Computed values

Within DFT-HSE06, LaRu2SiAs (I4mm) (remark: without LO-TO splitting) is found to have a highest Γ-point phonon frequency of 377 cm-1. CaFe2O4-type strontium indate (+0.8% biaxial strain parallel to (001)) was studied in DFT-PBEsol (remark: without LO-TO splitting), where its highest Γ-point phonon frequency equals 587 cm-1. Within HSE06+D3, the strontium calcium iodide SrCaI₄ (P2/m) (remark: without LO-TO splitting) is found to have a highest Γ-point phonon frequency of 188 cm-1. the lutetium yttrium gallium nitride Lu₃Y₂GaN₆ (P-6m2) (in the Sc₃Y₂GaN₆ lattice) was studied in DFT-r2SCAN (remark: without LO-TO splitting), where its highest Γ-point phonon frequency equals 832 cm-1.